r2SCAN molecular dynamics gives one impact of a neutral 50 eV Ar atom on Si(100)-(2×1) with Br-saturated dimers (1 Br on each dimer Si) (incident at 75° from the normal, on a line that passes 1.68 Å from Br 2.1 Å above the top and 0.29 Å from Br 2.1 Å above the top, slab at 0 K, depths below the host's highest atom, negative above it) (remark: one trajectory, not a mean) a projectile's kinetic energy 25.9 fs into the simulation of 49.22 eV, a projectile's kinetic energy 30.2 fs into the simulation of 48.11 eV, a projectile's kinetic energy 55.7 fs into the simulation of 48.17 eV, a projectile's kinetic energy 81.5 fs into the simulation of 44.87 eV, a projectile's kinetic energy 84.2 fs into the simulation of 44.03 eV and a projectile's kinetic energy 99.1 fs into the simulation of 47.23 eV. r2SCAN molecular dynamics predicts that one impact of a neutral 6.8 eV Xe atom on adsorbate-free Pt(111) (angle to normal: 45°, impact parameters: 1.61 Å and 1.20 Å (two top-layer Pt atoms), slab temperature: 0 K, depth origin: topmost host atom, positive downward) (remark: one trajectory, not a mean) has a projectile's kinetic energy 1.3 fs into the simulation of 6.86 eV, a projectile's kinetic energy 24 fs into the simulation of 6.91 eV, a projectile's kinetic energy 44.4 fs into the simulation of 6.92 eV, a projectile's kinetic energy 64.8 fs into the simulation of 6.83 eV, a projectile's kinetic energy 85.6 fs into the simulation of 6.16 eV and a projectile's kinetic energy 103.6 fs into the simulation of 4.95 eV. r2SCAN molecular dynamics gives one impact of a neutral 15 eV He atom on bare W(100) (incident along the normal, on a line that passes 1.45 Å from W at the top and 1.35 Å from W 1.5 Å below the top, slab at 0 K, depths below the host's highest atom, negative above it) (remark: one trajectory, not a mean) a projectile's kinetic energy 0.5 fs into the simulation of 14.96 eV, a projectile's kinetic energy 2.9 fs into the simulation of 14.85 eV, a projectile's kinetic energy 5.3 fs into the simulation of 14.60 eV, a projectile's kinetic energy 7.8 fs into the simulation of 14.00 eV, a projectile's kinetic energy 10.4 fs into the simulation of 12.17 eV and a projectile's kinetic energy 13.2 fs into the simulation of 10.13 eV.